Computed values

With PET-MAD-S 1.6 (machine-learned potential), we obtain for Ti6V3WSi6 [#149] an aggregate shear-wave velocity VS of 4.304 km/s and a Debye temperature from elastic constants of 581.9 K.

Calculations on La3Rh3SnSb2 [#38] with MACE-MPA-0 (machine-learned potential) yield an aggregate shear-wave velocity VS of 1.982 km/s and a Debye temperature from elastic constants of 231.9 K.

With PET-OMAD-S (machine-learned potential), we obtain for Al3GaP2As2 [#6] an aggregate shear-wave velocity VS of 3.360 km/s and a Debye temperature from elastic constants of 400.1 K.

Calculations on CdMgZn2Te4 [#6] with PET-OMAD-S (machine-learned potential) yield an aggregate shear-wave velocity VS of 1.766 km/s and a Debye temperature from elastic constants of 187.9 K.

With PET-OMat-S (machine-learned potential), we obtain for CuNiSn8 [#21] an aggregate shear-wave velocity VS of 1.539 km/s and a Debye temperature from elastic constants of 177.6 K.

Calculations on ordered GaP0.6As0.4 [#160] with PBEsol yield an aggregate shear-wave velocity VS of 3.248 km/s and a Debye temperature from elastic constants of 388.2 K.

Calculations on Nb3SbO10 [#8] with SevenNet-0 (machine-learned potential) yield an aggregate shear-wave velocity VS of 2.507 km/s and a Debye temperature from elastic constants of 342.0 K.

Calculations on Mg4TeSSe2 [#121] with PBE yield an aggregate shear-wave velocity VS of 2.296 km/s and a Debye temperature from elastic constants of 251.8 K.

With PBEsol, we obtain for Al2Ga2P3As [#38] an aggregate shear-wave velocity VS of 3.617 km/s and a Debye temperature from elastic constants of 434.6 K.

Calculations on ordered Na0.25Li0.75I [#221] with PBEsol yield an aggregate shear-wave velocity VS of 1.761 km/s and a Debye temperature from elastic constants of 192.2 K.

With PBEsol, we obtain for InAl2P2As [Imm2] an aggregate shear-wave velocity VS of 3.220 km/s and a Debye temperature from elastic constants of 377.2 K.

Calculations on Hf4Zr2C5N [#6] with PET-OMat-S (machine-learned potential) yield an aggregate shear-wave velocity VS of 3.990 km/s and a Debye temperature from elastic constants of 564.4 K.

With PBE, we obtain for Zn2CdHgSe4 [#111] an aggregate shear-wave velocity VS of 1.829 km/s and a Debye temperature from elastic constants of 204.0 K.

With PET-OMAD-S (machine-learned potential), we obtain for Zn4Te2SSe [#38] an aggregate shear-wave velocity VS of 2.220 km/s and a Debye temperature from elastic constants of 255.0 K.

Calculations on Al3NP2 [#6] with MACE-MPA-0 (machine-learned potential) yield an aggregate shear-wave velocity VS of 4.251 km/s and a Debye temperature from elastic constants of 554.0 K.

With PBE, we obtain for SnHf2SiO8 [Pmmm] an aggregate shear-wave velocity VS of 3.604 km/s and a Debye temperature from elastic constants of 528.9 K.

Calculations on TiSnP2N6 [Imm2] with r2SCAN yield an aggregate shear-wave velocity VS of 3.389 km/s and a Debye temperature from elastic constants of 481.0 K.

With PET-OMat-S (machine-learned potential), we obtain for AlInGa2S6 [#146] an aggregate shear-wave velocity VS of 2.502 km/s and a Debye temperature from elastic constants of 311.6 K.

Calculations on SiGe3N4O2 [#1] with MACE-MPA-0+D3(BJ) (machine-learned potential) yield an aggregate shear-wave velocity VS of 3.838 km/s and a Debye temperature from elastic constants of 532.9 K.

With MACE-MPA-0 (machine-learned potential), we obtain for Cd2AlIn3O8 [R-3m] an aggregate shear-wave velocity VS of 2.785 km/s and a Debye temperature from elastic constants of 390.9 K.

Calculations on In2Ga2AlP5 [#160] with PBEsol yield an aggregate shear-wave velocity VS of 3.152 km/s and a Debye temperature from elastic constants of 371.5 K.

Calculations on ZnAlInSe4 [#82] with LDA yield an aggregate shear-wave velocity VS of 2.165 km/s and a Debye temperature from elastic constants of 247.9 K.

With MACE-MPA-0 (machine-learned potential), we obtain for Al5BO [#5] an aggregate shear-wave velocity VS of 3.541 km/s and a Debye temperature from elastic constants of 453.4 K.

With PBE, we obtain for Y4Ni3PtSb4 [#215] an aggregate shear-wave velocity VS of 2.632 km/s and a Debye temperature from elastic constants of 310.0 K.

Calculations on BaSrTiNbO6 [F-43m] with MACE-MPA-0 (machine-learned potential) yield an aggregate shear-wave velocity VS of 3.940 km/s and a Debye temperature from elastic constants of 549.8 K.

With rigid-ion Morse (force field), we obtain for Sn2TiSiO8 [#71] an aggregate shear-wave velocity VS of 4.586 km/s and a Debye temperature from elastic constants of 691.9 K.

With optB88-vdW, we obtain for ordered Al0.25In0.75N [#215] an aggregate shear-wave velocity VS of 3.124 km/s and a Debye temperature from elastic constants of 423.7 K.

With r2SCAN, we obtain for HfZrN2 [P4/mmm] an aggregate shear-wave velocity VS of 3.975 km/s and a Debye temperature from elastic constants of 577.6 K.

With PBEsol, we obtain for Be3Zn3Se3Te2S [#157] an aggregate shear-wave velocity VS of 2.629 km/s and a Debye temperature from elastic constants of 316.9 K.

Calculations on ScIn3O6 [Pc] with MACE-MPA-0 (machine-learned potential) yield an aggregate shear-wave velocity VS of 3.279 km/s and a Debye temperature from elastic constants of 470.6 K.

Calculations on Ni2Cu3Au3 [#10] with PET-OMat-S (machine-learned potential) yield an aggregate shear-wave velocity VS of 1.797 km/s and a Debye temperature from elastic constants of 251.1 K.

Calculations on TiNbCN [#119] with PET-OMAD-S (machine-learned potential) yield an aggregate shear-wave velocity VS of 4.967 km/s and a Debye temperature from elastic constants of 754.8 K.